Formula & Symmetry & Case & Method & Result \\
\hline
SbH$_{3}$ & Ama2, No. 40 & - & HSE06+BSE & binding energy of the lowest direct exciton 0.533 eV; energy of the lowest bright exciton 3.501 eV; refractive index at 589 nm with excitons 2.340 \\
Hf$_{2}$Co$_{7}$ & C2/m, No. 12 & - & DFT (LDA) & net moment 0.7 μB/atom \\
Ca2MnBr6 & R-3 & - & DFT (LDA) & largest spin moment on one atom 4.271 μB \\
Y$_{3}$Ir$_{2}$AgIn$_{3}$ & P-62m, No. 189 & pressurized to 2 GPa & revTPSS & volume 21 Å³/atom \\